LDA run on YTaGa (P4/nmm) finished: formation energy = -0.4 eV/atom